Calculated properties

When the gas-phase reaction Ir(iPr-amd)(chd) + NH3 → Ir(NH2)(chd) + HiPr-amd (chd: 1,3-cyclohexadiene, iPr-amd: N,N'-diisopropylacetamidinato) is calculated with PBE0-D3(BJ) (remark: not checked against measurements), the ΔS of reaction at T = 298 K and p = 1 bar is 54 J/(mol K). We ran RPBE ΔSCF on r²SCAN+rVV10 geometries on a surface W atom (bonded to 10 W, and to 2 C and Co of the adsorbate; 0.1 Å below the adsorbate-free surface's top heavy atom; one of 2 alike) beside the adsorbed product of the step CCTBA → CO* + C11H10Co2O5* (CCTBA dissociates at its Co-C bond) on bare W(110) slab (coverage 0.88 × 10¹⁴ cm⁻²) (remark: its lab check passed, but had no case like this; the product may have lower forms) and found that its binding energy of the W 4f7/2 photoemission line (zero at the Fermi level, calibrated using one measured line) is 31.25 eV and its W 4f7/2 binding energy shift relative to the substrate peak is -0.14 eV.